Computed values

Ca₃Pt₆Si₂ in Im3̄m, cubic was studied in DFT (r2SCAN), where its volume equals 19 Å³/atom.
YNi₄Pt in Cmmm, orthorhombic was studied in r²SCAN+SOC, where its orbital moments (spins along c, Y) equals -0.004 μB and its orbital moments (spins along a, Y) equals -0.004 μB.
SrIr₂Zn₅ in Immm, orthorhombic was studied in DFT (r2SCAN), where its quadrupole coupling size (Ir) equals 121 MHz and its highest NQR line (Ir) equals 63.3 MHz.
Within DFT (r2SCAN), La₄PdZn in P4/mcc, tetragonal is found to have a field gradient Vzz (La) of 10.6 ×10²¹ V/m², a field gradient's asymmetry (La) of 0.78, a quadrupole coupling size (La) of 52.9 MHz and a highest NQR line (La) of 10.6 MHz.